Calculated properties

The band of the O-H stretch of hydrogen-bonded OH2 bonded to Mg (one mode per cell) at the reacting site before the step Mg-O-H* + Hf(NMe2)4 → Mg-O-Hf(NMe2)3* + HNMe2 (earlier: MgCp2 binds at O-H and loses Cp as CpH, then H2O replaces the grafted group's Cp with OH, releasing CpH) on α-cristobalite SiO₂(101) surface with 4.9 single silanol groups per nm² (cell covering 1.6 square nanometres) was studied in rev-vdW-DF2 (remark: other bonds also changed, which the equation doesn't show), where its mean bond distance of the stretching bonds equals 1.004 Å.